{"formula": "(CH3)2NNH2* → CH3N(CH2)NH2* + H* on Ir(111) with 2.5 Me-amd per nm²", "case": "1.61 nm² cell, Me-amd: N,N'-dimethylacetamidinate", "xc": "harmonic transition-state theory on optB88-vdW//rev-vdW-DF2", "remark": "the same calculation in rev-vdW-DF2 missed its lab check on clean surfaces' barriers; may be too fast, as any rise to the separated fragments isn't counted", "log10 k_fwd (s⁻¹) at 200 °C": 4.5, "log10 k_fwd (s⁻¹) at 300 °C": 6.0, "log10 k_fwd (s⁻¹) at 400 °C": 7.0}
{"formula": "CH3OH(ads) → CH3(ads) + OH(ads) on Rh(100)", "xc": "harmonic transition-state theory on rev-vdW-DF2", "remark": "this method missed its lab check on barriers", "log10 k_fwd (s⁻¹) at 200 °C": -1.3, "log10 k_fwd (s⁻¹) at 300 °C": 1.1, "log10 k_fwd (s⁻¹) at 400 °C": 2.8, "log10(k_rev/s⁻¹) at 300 °C, per site at unit coverages": -4.1, "common logarithm of the reaction probability per molecule striking the surface from the gas at 300 °C": -9.2}